{"compound": "a free-standing (101) film of 8 cation layers cut from polar orthorhombic (Pca21) ZrO2", "system": "polar axis c, with 3 H2O taken up on each face and 1 × (H⁺ taken off on the positive face and H⁺ added on the negative face) per 37 Å² cell", "method": "r2SCAN+rVV10", "remark": "not checked against measurements", "diagonal component of the surface stress tensor along the 5.06 Å cell edge (tension positive) [N/m]": 0.79, "surface stress perpendicular to the 5.06 Å cell edge (tensile positive) [N/m]": 1.07, "shear surface stress abs(f12) (axis 1 along the 5.06 Å lattice vector) [N/m]": 0.70}